Simulation summary

At the HSE06 on r2SCAN geometries level, a Ga atom (bonded to 4 O; 3.81 Å from the defect) at an O vacancy (charge 0; the missing O was bonded to 1 In, 1 Ga and 1 Zn; nearest metals Zn at 1.4 Å, Ga at 1.7 Å, In at 1.9 Å, Zn at 2.8 Å and Zn at 3.4 Å) in amorphous InGaZnO4 with a low mass density of 5.53 g cm⁻³ (remark: such values missed their lab check; a learned potential made the glass) shows a NQCC C_Q for Ga-71 of 20.1 MHz.
According to r2SCAN+rVV10 on rescaled rev-vdW-DF2 geometries, N in place of one Ru atom 0.3 Å below the Ru(10-11) surface (N relaxes off the site) (remark: the same calculation in rev-vdW-DF2 missed its lab check on pure metals) has an energy change on replacing one ruthenium atom with nitrogen drawn from gaseous NH3 less 3/2 H2, the removed atom going to solid ruthenium of 1.27 eV and an energy of segregation from the corresponding site 4.4 Å deep to this site (negative if favorable) of -3.00 eV.
According to r2SCAN+rVV10, SnMe4 adsorbed on α-cristobalite SiO2(101) with 4.9 single silanols per nm² (coverage 0.61 per nm², intact) has an adsorption-induced deformation energy of the surface of 0.05 eV, a molecular deformation energy on adsorption of 0.03 eV, an interaction energy of the deformed adsorbate and surface of -0.58 eV and a change in nonlocal dispersion energy on adsorption of -0.30 eV.
At the rev-vdW-DF2//r2SCAN+rVV10 level, (2,4-dimethylpentadienyl)(ethylcyclopentadienyl)ruthenium adsorbed on Si(100) (2×1) reconstructed surface with every dimer atom capped by one H (lateral cell area: 1.18 nm²) (remark: not checked against measurements; crowded by its periodic images) shows an energy change on adsorption of the intact molecule (negative if bound) of -0.63 eV.
According to transition-state theory on optB88-vdW//r2SCAN+rVV10, tricarbonyl(trimethylenemethane)ruthenium adsorbed on a full inhibitor layer of butanethiol (bound by BuSH + OH* → C4H9S* + H2O; 3.3 per nm²) on amorphous HfO2 with 6.7 OH/nm² (10 Pa gas pressure, 1.19 nm² cell) (remark: not checked against measurements; one patch of a glass that a learned potential made; with estimated vibrations) has a log10(θ) at adsorption-desorption equilibrium for the intact molecule, 250 °C, reactions ignored of -6.4.